γ-sodium hexafluorozirconate by r²SCAN -> electrons per atom (filled shells, Zr 4d) 1.5, band centre from the valence band top (filled shells, Zr 4d) -2.61 eV, electrons per atom (filled shells, F 2p) 5.6, band centre from the valence band top (filled shells, F 2p) -1.40 eV
GaS6Y3 (No. 36) by r²SCAN -> hole mass (along a) 0.48 m_e, hole mass (along c) 0.86 m_e, hole mass (along b) 29 m_e